Calculated properties

[r2SCAN+rVV10, from the optical spectrum] Hg₃Ge (R3̄m, rhombohedral): Drude plasma energy ħω_p = 6.03 eV